F2 adsorbed on α-cristobalite SiO2(101) with 4.9 Si-CH3 per nm² (coverage 0.61 per nm², intact) was studied in rev-vdW-DF2//r2SCAN+rVV10 (remark: not checked against measurements; at best metastable, as a reacted form is lower in r2SCAN+rVV10), where its adsorption energy E_ads (negative = exothermic) equals -0.19 eV.